Crystal  Space group  Case  Functional  Result  expt.
ordered Si₂.₅Ge₁.₅C  Imm2, no. 44  (100) facet, 5.2 Å thin film  LDA  electronic density of states near the Fermi level (within about 0.2 eV) 0.285 states/eV per atom  -
YCl₃  C2/m, no. 12  2D sheet, layer count 2  rVV10  CBM depth below vacuum 3.6 eV  -
Al2O3  R3m  (11-20) surface, 9.1 Å film  rigid-ion Morse (force field)  γ_surf 2.5 J/m^2  Al2O3 (phase not stated): mean surface energy = 0.905 J/m² (face)
AlCu  P-6m2  (11-20) surface, 13.8 Å film  r2SCAN  work function φ 4.2 eV  -